First-principles data

HSE06 predicts that a substitutional fluorine impurity (F_O) in amorphous InGaZnO4 (remark: a learned potential made the glass; not checked against measurements; some sites trap no further electrons; some of its traps are shallow in r2SCAN, and may ionise in a larger cell) has a σ[ε(+1/-1)], site-to-site of 0.39 eV.